Calculated properties

We ran MS-B86bl on 1T'-TaTe2 [C2/m] and found that its electronic density of states near the Fermi level (within about 0.4 eV) is 0.378 states/eV per atom. We ran DFT (r2SCAN) on $\mathrm{Fe_{Mn}}$ in stannite-type CuMn$_2$InSe$_4$ [#121] (on 1 of 8 sublattice sites) and found that its total magnetic moment per cell is 1 μB and its max. atomic spin moment m$_s$ is 4.353 μB. We ran r2SCAN+rVV10 on ThCr2Si2-type RbCo$_2$Se$_2$ [#139] and found that its average volume per atom is 21.4 Å^3/atom. When $\mathrm{Cu_{i}}^{0}$ in NbCl$_3$Br [#12] (supercell size: 30 atoms) is calculated with r2SCAN+D3(BJ), the total magnetic moment per cell is 1 μB and the max. atomic spin moment m$_s$ is 0.330 μB. When the (101) Zr$_4$RuRh surface [#123] (6.2-Å-thick slab) is calculated with hybrid DFT (HSE06) (remark: doubtful: it includes the strain energy of another functional's geometry), the E$_{surf}$ is 1.98 J m⁻². When a vanadium atom occupying a Se lattice site (site 2 of 2) in beta-SeO$_2$ (on 1 of 8 sublattice sites) is calculated with DFT (r2SCAN), the total magnetic moment per cell is 1 μB and the max. atomic spin moment m$_s$ is 0.782 μB. We ran DFT (PBEsol) on CsSrBr$_3$ [#148] and found that its average volume per atom is 43.4 Å^3/atom. We ran DFT (r2SCAN) on the (010) ScZr$_4$In surface [#65] (14.1-Å-thick slab) and found that its electron work function is 3.91 eV.